Calculated properties

formula  theory  remark  result
a-Al2O3 with a Sr3La metal gate  r2SCAN with HSE06 band edges  a learned potential made the glass; doubtful  Schottky barrier to the valence band 5.016 eV
Fm-3m ZrC(100) on Fm-3m Ni(100)  r2SCAN+rVV10  -  work of separation per unit area 3.42 J/m²; minimum interfacial distance 2.33 angstrom; work function of ZrC minus that of Ni -0.81 eV